{"formula": "N on O's site in amorphous In-Ga oxide (In:Ga = 3:1)", "case": "mean over 3 sites with 2 In + 2 Ga around the defect's anion, Fermi level at the conduction band minimum, against ½N2 and ½O2", "xc": "DFT-HSE06", "remark": "a learned potential made the glass; not checked against measurements, and a related check on crystals missed", "charged-state formation energy (q = -1) [eV]": 4.01}
{"formula": "a-HfO₂ (6.7 OH/nm²)", "case": "Cl atom (no bond to the surface; accepting 4 H bonds from O) of reacted Si2Cl6 (split into Cl5Si2 (on O) and Cl (with no bond to the surface)), coverage 0.84 per nm²", "xc": "HSE06 ΔSCF on r2SCAN+rVV10 geometries", "remark": "not checked against measurements; one small patch, and a learned potential made the glass; other products may be lower", "Cl 2p3/2 binding energy minus that of Cl bonded to Si in gaseous Si₂Cl₆ [eV]": -4.53}
{"formula": "second transition state in the aqueous cleavage of the Ga-N bond of Ga(OH)2(H2O)-NHGa(OH)2(H2O) (a cluster model of GaN) by two HF", "case": "3 further explicit waters, etchant at 1 mol/L, its parts already together, a path on which the metal first binds the new group; at this point: Ga-F forms", "xc": "B3LYP-D4/C-PCM", "Ga–N_LG distance (LG: leaving group) [Å]": 1.974, "magnitude of the unstable-mode frequency [cm-1]": 142, "length of the partially formed Ga-F bond [Å]": 2.591, "∠(incoming group···central atom–leaving group) [deg]": 170}
{"formula": "rutile TiO₂ codoped with 1 Al_Ti and 1 Ta_Ti per 8 f.u.", "case": "lowest arrangement found, (101) film clamped to the lattice of IrO2, space group P1", "xc": "DFT-PBEsol", "remark": "not checked against measurements; for one orientation of the dopants", "lowest zone-centre optical mode frequency (24-atom cell, LO–TO splitting neglected) [cm-1]": 46, "highest optical phonon frequency at q = 0 (24-atom cell, no non-analytical correction) [cm-1]": 850}
{"formula": "gaseous SiBrI", "case": "name: bromoiodosilylene", "xc": "ωB97X-D3(BJ)", "d(Si–Br) [Å]": 2.234, "d(Si–I) [Å]": 2.442, "∠Br–Si–I [deg]": 101}
{"formula": "gas-phase ion-pair formation e⁻ + GaBr3(OMe2) → GaBr2(OMe2)⁺ + Br⁻ + e⁻", "xc": "PBE0-D3(BJ)//ωB97X-D3(BJ)", "remark": "not checked against measurements", "thermochemical reaction threshold ΔE(0 K) [eV]": 6.95}
{"formula": "B₄C", "sg": "No. 8", "case": "As at an interstitial site (Asᵢ)", "xc": "r2SCAN with HSE06 band edges", "remark": "a lower state may be missing; the host's gap may be too narrow; the guest may have taken a host atom's site", "transition level (+1/−1) above E_v [eV]": 1.91, "transition level (+1/−1) below E_c [eV]": 1.89}
{"formula": "LaCl₃ bulk", "sg": "P63/m", "case": "etch reaction LaCl3(s) + 2 pyridine(g) → LaCl3(py)2(g) (py = pyridine)", "xc": "HSE06-D3(BJ)//r2SCAN+rVV10", "remark": "only r2SCAN+rVV10 has a lab check's verdict", "energy of the overall reaction per atom removed [eV]": 1.14}